DFT results

r2SCAN+rVV10 with HSE06 band edges gives Al(001) on MgF2(110) (rutile structure) an n-type Schottky barrier height of 2.20 eV.
r2SCAN with HSE06 band edges gives VRh on ZnO(10-10) (remark: this method failed its lab check) an n-type Schottky barrier height of -0.07 eV and a p-type Schottky barrier height of 2.57 eV.
r2SCAN with HSE06 band edges predicts that VRh on SiGe(110) (remark: this method failed its lab check) has an n-type Schottky barrier height of 0.72 eV and a p-type Schottky barrier height of 0.31 eV.
r2SCAN with HSE06 band edges gives TiPt8 on CdSe(000-1) (remark: this method failed its lab check) an n-type Schottky barrier height of -0.05 eV and a p-type Schottky barrier height of 1.47 eV.
r2SCAN with HSE06 band edges predicts that PtSi on Si(001), with segregated Pd (remark: this method failed its lab check) has an n-type Schottky barrier height of 0.73 eV and a p-type Schottky barrier height of 0.39 eV.
r2SCAN with HSE06 band edges predicts that Mo2S3 on AlGaN2(000-1) (remark: this method failed its lab check) has an n-type Schottky barrier height of 2.81 eV and a p-type Schottky barrier height of 1.37 eV.
r2SCAN+rVV10 with HSE06 band edges predicts that P63/mmc Pt2B(10-10) on P4/nmm NdSF(001) (remark: this method failed a lab check: a barrier's change between two metals on one substrate; 4f levels left out) has an n-type Schottky barrier height of -0.01 eV and a p-type Schottky barrier height of 2.07 eV.
r2SCAN with HSE06 band edges predicts that La5Si3 on In2AsP(001) (remark: this method failed its lab check) has an n-type Schottky barrier height of -0.23 eV and a p-type Schottky barrier height of 0.99 eV.